{"compound": "tetragonal Ca₂Pt₄Ga₃As (calcium platinum gallium arsenide)", "space_group": "P4̄m2", "method": "r2SCAN", "average partial charge on calcium by Bader partitioning [e]": 1.46, "average partial charge on platinum by Bader partitioning [e]": -1.11, "average partial charge on gallium by Bader partitioning [e]": 0.53, "average partial charge on arsenic by Bader partitioning [e]": -0.09}